Simulation summary

r²SCAN+U run on NaNiCo3O8 (space group C2/m) finished: atomic volume = 12 Å^3/atom
r²SCAN+rVV10 run on CmTc2O8 (space group P-3m1) finished: atomic volume = 15 Å^3/atom